MACE-MPA-0 (machine-learned potential) gives SrTaBiO6 [P312] a Hill-averaged shear modulus GH of 34.98 GPa, an E_VRH of 91.15 GPa, an elastic stiffness c11 of 182.8 GPa, an elastic stiffness c12 of 98.52 GPa, an elastic stiffness c13 of 41.09 GPa and an elastic stiffness c33 of 72.86 GPa.

PET-OMat-S (machine-learned potential) gives Co2Al2Pb [P-3m1] a Hill-averaged shear modulus GH of 53.78 GPa, an E_VRH of 140.4 GPa, an elastic stiffness c11 of 190.8 GPa, an elastic stiffness c12 of 101.2 GPa, an elastic stiffness c13 of 68.75 GPa and an elastic stiffness c33 of 224.0 GPa.

PET-OMat-S (machine-learned potential) predicts that Au3Cu4Si [P4/mmm] has a Hill-averaged shear modulus GH of 22.39 GPa, an E_VRH of 63.57 GPa, an elastic stiffness c11 of 171.5 GPa, an elastic stiffness c12 of 103.9 GPa, an elastic stiffness c13 of 125.0 GPa and an elastic stiffness c33 of 135.7 GPa.

PET-OMAD-S (machine-learned potential) predicts that Ag2InAlSSe3 [P1] has a Hill-averaged shear modulus GH of 15.57 GPa, an E_VRH of 42.55 GPa, a νH of 0.367, a polycrystalline longitudinal sound velocity of 3.749 km/s, a polycrystalline transverse sound velocity of 1.719 km/s and a θD^el of 198.1 K.

DFT (r2SCAN) gives seifertite (silicon(IV) oxide) [Pbcn] a Hill-averaged shear modulus GH of 237.1 GPa, an E_VRH of 573.7 GPa, a νH of 0.210, a polycrystalline longitudinal sound velocity of 12.19 km/s and a polycrystalline transverse sound velocity of 7.386 km/s. Experimentally, SiO2 (amorphous) has a Poisson's ratio of 0.17 and a transverse speed of sound of 3.76 km/s. Experimentally, SiO2 (amorphous, fused quartz) has a Young's modulus of 70 GPa. Experimentally, SiO2 (amorphous, vitreous silica) has a shear modulus of 31.1 GPa (298 K). Experimentally, SiO2 (quartz, P3121) has a longitudinal speed of sound of 6.03 km/s (mean value for mineral).

MACE-MPA-0 (machine-learned potential) gives CaGaNO [Pca2_1] a Hill-averaged shear modulus GH of 37.99 GPa, an E_VRH of 101.3 GPa, a νH of 0.333, a polycrystalline longitudinal sound velocity of 6.141 km/s, a polycrystalline transverse sound velocity of 3.075 km/s and a θD^el of 421.7 K.

MACE-MPA-0 (machine-learned potential) predicts that Be6CdHgSe8 [F-43m] has a Hill-averaged shear modulus GH of 30.85 GPa, an E_VRH of 80.39 GPa, an elastic stiffness c11 of 98.79 GPa, an elastic stiffness c12 of 52.55 GPa, an elastic stiffness c44 of 37.42 GPa and a νH of 0.303.

PET-OMAD-S (machine-learned potential) gives Ag2Sn [Cmcm] a Hill-averaged shear modulus GH of 16.28 GPa, an E_VRH of 45.81 GPa, a νH of 0.407, a polycrystalline longitudinal sound velocity of 3.264 km/s, a polycrystalline transverse sound velocity of 1.294 km/s and a θD^el of 163.5 K.

PET-OMAD-S (machine-learned potential) predicts that Nb5Al3C [P6_3/mcm] has a Hill-averaged shear modulus GH of 80.65 GPa, an E_VRH of 204.3 GPa, an elastic stiffness c11 of 250.0 GPa, an elastic stiffness c12 of 78.72 GPa, an elastic stiffness c13 of 107.9 GPa and an elastic stiffness c33 of 222.6 GPa.

SevenNet-0 (machine-learned potential) gives Sc2YAlO6 [R-3] a Hill-averaged shear modulus GH of 75.91 GPa, an E_VRH of 193.7 GPa, an elastic stiffness c11 of 320.6 GPa, an elastic stiffness c12 of 126.3 GPa, an elastic stiffness c13 of 61.17 GPa and an elastic stiffness c33 of 209.2 GPa.

PET-OMAD-S (machine-learned potential) predicts that Sr4Cu6AlGa [Fmm2] has a Hill-averaged shear modulus GH of 22.79 GPa, an E_VRH of 59.04 GPa, a νH of 0.295, a polycrystalline longitudinal sound velocity of 3.914 km/s, a polycrystalline transverse sound velocity of 2.109 km/s and a θD^el of 248.8 K.

rev-vdW-DF2 gives AsOF [P2_1] (relaxed from P1) a Hill-averaged shear modulus GH of 10.15 GPa, an E_VRH of 24.85 GPa, an energy relative to the P21 phase of -0.01 meV atom⁻¹ and a νH of 0.224.